Formula	Symmetry	Case	Method	Remark	Result
Cs2PtP2	Cmcm	neutral He interstitial, 30-atom host supercell, chemical potentials taken from the elemental phases	r²SCAN+D3(BJ)	doubtful: it includes the strain energy of another functional's geometry	E_form 0.34 eV
Mn2GeO4	-	(010) film, about 14 Å thick, with Zn for the outermost Mn	HSE06	doubtful	theoretical VBM–CBM gap 1.84 eV
LaBiO2Te	I4mm	(100) surface plane, 6.1 Å thin film	HSE03	-	theoretical VBM–CBM gap 0.56 eV
SrRuZnP	P4/nmm	-	HSEsol+SOC	-	theoretical VBM–CBM gap 0.00 eV
ZrTi5C6	C2/m	P substituting for C (site 1 of 2), 1 in 18	HSE06	-	density of states N(E) averaged over approximately EF ± 0.4 eV 0.114 states/eV per atom
Sc3InO	R-3m	N on the O site, substituted fraction x = 1/7	HISS	-	density of states N(E) averaged over approximately EF ± 0.4 eV 0.555 states/eV per atom
AgSeSTaO7	Ama2	-	HSE06+D3	-	density 5.395 g/cm^3; nearest-neighbor distance averaged over all atoms 1.738 Å; cell length a 7.194 Å; b-axis lattice constant 7.953 Å; lattice parameter c 11.02 Å; mean separation ⟨d⟩ between selenium and its 3 closest neighbors 1.704 Å
GdFe2B2	I4/mmm	neutral Fe vacancy, 25-atom host supercell, chemical potentials taken from the elemental phases	PBEsol	-	E_form 2.95 eV
WVO4	P-421m	Nb on the W site, 25% Nb substitution	HSE06	doubtful: the cells may be in different spin or electronic states, so their differences needn't come from the stated change	net spin magnetization integrated over the cell 11 μ_B
Nb2NiAl3	P63/mmc	(10-10) surface, 13.3 Å film	PET-OMat-S (machine-learned potential)	-	surface energy per unit area 1.95 J/m^2
Li2RaSiS4	I-42m	(100) surface plane, 13.2 Å thin film	PBEsol	-	EA 3.24 eV
CsBr3	Pnma	(010) surface, 9.8 Å film	r2SCAN	-	ionization potential 6.23 eV
LaIr2Ge2	P4/nmm	(100) surface plane, 4.3 Å thin film	PBEsol	-	work function φ 3.99 eV
Ag7In3	C2/m	(100) surface plane, 14.6 Å thin film	HSE06	-	work function φ 4.14 eV
Pb2CdO2Cl2	C2/m	atomically thin sheet, 2-layer slab	LAK	-	EA 2.81 eV
Fe2Ir2Mn2AlGa	P-4m2	-	LDA	-	density of states N(E) averaged over approximately EF ± 0.4 eV 1.096 states/eV per atom; spin polarization near the Fermi level 17.06 %; maximum atom-resolved spin moment 2.404 μ_B